In₄P₂AsSb (Amm2, no. 38), neutral In antisite on the Sb site, relative to the pure elements, supercell of 32 atoms; DFT-LDA (remark: doubtful: it includes the strain energy of another functional's geometry); defect formation energy: 1.32 eV